Computed values

At the HSE06 level, trigonal SnSi$_2$ in P3m1 shows a calculated bandgap energy of 0.55 eV.